Computed values

| Crystal | Space group | System | experiment | Functional | Calculated band gap [eV] |
|---|---|---|---|---|---|
| bct In(001) | - | 11.6 Å slab | bulk In (I4/mmm): band gap 0 eV (a metal, no gap) | PBE+rVV10L | 0.00 |
| WGeSi(110) | I4mm | 11.6 Å slab | - | PBEsol | 0.00 |
| NiAuCu2In2(11-20) | P3m1 | 4.4 Å slab | - | LDA | 0.00 |
| MgCdTe2 | R3m | - | - | LAK | 1.95 |
| Ca2P(11-20) | R-3m | 6.2 Å slab | - | r2SCAN | 0.00 |
| Al4P3As(010) | Cm | 9.8 Å slab | - | PW91 | 1.03 |
| GaAs | - | thin film exposing the (110) face, approx. thickness 8 Å, Sb instead of the outermost As | - | MS2 | 0.55 |
| SiO2 | - | thin film exposing the (0001) face, thickness ≈ 7 Å | - | HSE06@PBE | 5.32 |